Zn7Ta6 (R-3m) by r²SCAN -> formation enthalpy -0.15 eV/atom
Co2BaO4 (P21/m) by r2SCAN+U -> V/N 12.3 Å³/atom
CaSr2F6 (Immm) by r2SCAN0 -> computed energy band gap 10.27 eV
Pt3Th3Sb4 (R3m) by r2SCAN+rVV10 -> V/N 28.7 Å³/atom